Calculated properties

formula & space group & system & theory & ionization potential [eV] \\
\hline
In3Al2GaP3As3 & Cm & (010) surface, 6.1 Å film & PBE0@PBE & 5.93 \\